W2SnSeS4Te [Cm, #8]
functional: DFT-LDA
remark: doubtful: it includes the strain energy of another functional's geometry
formation energy referenced to the Cm phases of W2SnS5Te and W2SnSe5Te: 14.76 meV/atom